First-principles data

4H-SiC (No. 186), C–Ga complex (C_Si–Ga_Si), 4H polytype, charge 0, spin 1/2, on the hexagonal site of Si and the quasi-cubic site of Si, about Cs symmetry, nucleus: C with 3 Si at 1.85 to 1.88 Å and 1 Ga at 1.98 Å, 3.28 Å from the atom with the most spin, mean of 2 alike by HSE06 → principal ¹³C hyperfine coupling constant of smallest magnitude -0.87 MHz, middle principal component of the carbon-13 HFC tensor (ordered by magnitude) -1.14 MHz, largest-magnitude principal value of the ¹³C hyperfine tensor 21.2 MHz, core-polarization correction to the ¹³C Fermi-contact hyperfine coupling -8.34 MHz